Calculated properties

QSGW run on Pb3O4 (P42/mbc) finished: least direct gap by QSGW = 3.28 eV
QSGW run on monoclinic Te2O5 (No. 4) finished: least direct gap by QSGW = 4.92 eV